Computed values

Calculations on the (001) surface plane of Sc5N4P [I4/m, no. 87] (9.5 Å thick layer) with LDA (remark: doubtful) yield an electronic DOS in a window of about ±0.2 eV centered on the Fermi energy of 0.024 states/eV per atom.
Calculations on α-TiCl3 with rev-vdW-DF2 yield an electronic DOS in a window of about ±0.2 eV centered on the Fermi energy of 0.680 states/eV per atom, a spin polarisation near the Fermi level of 99.88 % and a largest atomic spin magnetic moment of 0.834 μ_B.
With optB88-vdW, we obtain for ordered W0.5Mo0.5N [Imm2, no. 44] an electronic DOS in a window of about ±0.2 eV centered on the Fermi energy of 0.539 states/eV per atom and an average band velocity magnitude at EF of 5.661 10⁵ m/s.
Calculations on TiC [P63/mmc, no. 194] with PW91 yield an electronic DOS in a window of about ±0.2 eV centered on the Fermi energy of 0.128 states/eV per atom.
With PBE, we obtain for the (100) surface plane of ordered Ta0.5Nb0.5N [Imm2, no. 44] (4.4 Å thick layer) an electronic DOS in a window of about ±0.2 eV centered on the Fermi energy of 0.848 states/eV per atom.
With vdW-DF-C09, we obtain for 1T-CrTe2 [P-3m1] an electronic DOS in a window of about ±0.2 eV centered on the Fermi energy of 0.500 states/eV per atom, an average band velocity magnitude at EF of 5.286 10⁵ m/s, a spin polarisation near the Fermi level of 46.98 % and a largest atomic spin magnetic moment of 2.680 μ_B.
Calculations on the (100) surface plane of tetragonal PdBi2 (6.7 Å thick layer) with RPBE yield an electronic DOS in a window of about ±0.2 eV centered on the Fermi energy of 0.519 states/eV per atom.
Calculations on the (001) surface of Mo [Im-3m] (7.8 Å film) with LDA yield an electronic DOS in a window of about ±0.2 eV centered on the Fermi energy of 1.381 states/eV per atom.
With r²SCAN+rVV10, we obtain for the (11-20) surface of Hf2Zr2N3 [R3m] (8.0 Å film) an electronic DOS in a window of about ±0.2 eV centered on the Fermi energy of 0.458 states/eV per atom.
Calculations on a thin film exposing the (0001) face of MnNb2 (roughly 11 Å in thickness, corresponding to a {111} face of the cubic parent) with PBEsol yield an electronic DOS in a window of about ±0.2 eV centered on the Fermi energy of 1.030 states/eV per atom.
With PBE, we obtain for a thin film exposing the (110) face of RhFe (thickness ~10 Å, Al replacing the outermost Fe atoms) an electronic DOS in a window of about ±0.2 eV centered on the Fermi energy of 0.755 states/eV per atom, a spin polarisation near the Fermi level of -48.50 % and a largest atomic spin magnetic moment of 3.186 μ_B.
Calculations on the (101) surface plane of PtCoSi4 [P4/mmm, no. 123] (9.6 Å thick layer) with PBEsol yield an electronic DOS in a window of about ±0.2 eV centered on the Fermi energy of 0.207 states/eV per atom.